First-principles data

## monoclinic ScBS₂O [Cc]
MACE-MPA-0 (machine-learned potential) results
remark: doubtful: the cell and its end members may not have kept one structure
alloy formation enthalpy from the R-3c parent compounds ScBO₃ and ScBS₃: 20.40 meV/atom